Simulation summary

* WTe2 (tungsten telluride), freestanding sheet: MS2 IP 4.8 eV